Crystal & System & Theory & Remark & Result \\
\hline
carbon interstitial (C_i) in the vicinity of the SiO$_{2}$–4H-SiC(11$\bar{2}$0) interface & 4H-SiC, 6.3 Å in from interface 2, coordinated by 1 C and 2 Si when charged +2 and by 1 C and 3 Si when charged -2 & HSE06 & one site in one model; this method missed its lab check & effective correlation energy U (charge +1) 0.70 eV; effective correlation energy U (charge 0) 0.74 eV; effective correlation energy U (charge -1) 0.45 eV \\
interstitial O near the interface of amorphous Al2O3 on bixbyite In2O3(001) & 2.7 Å into the amorphous Al2O3 from interface 2, bonded to 1 Al + 1 In + 1 O at charge +2, bonded to 2 Al + 2 In at charge -2 & HISS & one site in one model; not converged with the cell's size; its depth differs with its charge; the same calculation in HSE06 missed its lab check & effective correlation energy U (charge +1) -0.47 eV \\